With DFT-r2SCAN, we obtain for Sr3Pb3N2Bi2 in #164 (2 + 2 superlattice) an E_form of -0.46 eV/atom. Calculations on Fe2CoNi in #47 with WC yield a magnetic moment of 1.73 μ_B/atom. Calculations on Fe3Al in Pm-3n with MACE-MPA-0 (machine-learned potential) yield a V/N of 12.1 Å³ per atom. With PBEsol+DMFT, we obtain for PrFeGe2 in #63 a highest long-lived on-site d-electron moment in the paramagnetic (PM) phase of 0.434 Bohr magnetons, a highest instantaneous on-site magnetic moment of the d electrons of 1.782 Bohr magnetons and a ratio of the quasiparticle effective mass to the band mass of 1.399. With DFT-PBEsol, we obtain for Mg3Cd3SeSTe4 in Cm (1 + 1 superlattice) an E_form of -0.71 eV/atom. With PBEsol+SOC, we obtain for UBiTe in #129 a density of electronic states g(E) within roughly 0.4 eV on either side of the Fermi level of 1.939 states/eV per atom, a max. atomic spin moment m_s of 2.068 Bohr magnetons and a maximum magnitude of the site-projected orbital moment of 2.879 Bohr magnetons. With rSCAN, we obtain for MgCu2SnSe4 in P-42m a density of electronic states g(E) within roughly 0.4 eV on either side of the Fermi level of 0.223 states/eV per atom. With PET-MAD-S 1.6 (machine-learned potential), we obtain for Ti3Si in #59 an E_form of -0.51 eV/atom.